| crystal | space group | case | functional | cleavage energy [J/m2] |
|---|---|---|---|---|
| rhombohedral zinc indium sulfide | R3m, #160 | 2D form, number of layers: 1 | LDA | 0.64 |